Computed values

Formula  Space group  Case  Functional  Result
SnPtSe4  -  2D sheet, under an in-plane biaxial strain of +0.5%  DFT-PBEsol  energy relative to the unstrained cell 0.517 meV/atom; mean in-plane stress, positive in tension 0.430 N/m
Mg4GeSiO8  No. 156  ε = +1.6% along [0001], all other strain components zero  rigid-ion Morse (force field)  energy relative to the unstrained cell 2.697 meV/atom; uniaxial stress, positive in tension 4.832 GPa